DFT results

Heusler DyCu2In, compare: mixture by BEEF-vdW -> energy of formation ΔE_f at the BEEF-vdW level -0.343 eV atom⁻¹, formation energy uncertainty from the BEEF-vdW ensemble 0.034 eV atom⁻¹, spread of ΔE = E − E(competing-phase mixture) 27 meV atom⁻¹, ensemble probability of stability against decomposition into its competing phases 48 %
ErNiZnSi2 (space group I-4m2), compare: mixture by BEEF-vdW -> energy of formation ΔE_f at the BEEF-vdW level -0.603 eV atom⁻¹, formation energy uncertainty from the BEEF-vdW ensemble 0.119 eV atom⁻¹, spread of ΔE = E − E(competing-phase mixture) 13 meV atom⁻¹, ensemble probability of stability against decomposition into its competing phases 2 %
fluorite-type CuAl2, compare: elements by BEEF-vdW -> energy of formation ΔE_f at the BEEF-vdW level -0.144 eV atom⁻¹, formation energy uncertainty from the BEEF-vdW ensemble 0.133 eV atom⁻¹; vs measured: CuAl2 (θ, I4/mcm): formation enthalpy -40.2 kJ/mol, or -0.139 eV/atom